Simulation summary

At the r2SCAN+rVV10 level, C$_{10}$H$_{15}$NO$_{2}$ (P-1, No. 2) shows an E$_{hull}$ of 249 meV per atom, an E$_{coh}$ per atom of 4.51 eV/atom and a ρ of 1.30 g/cm3.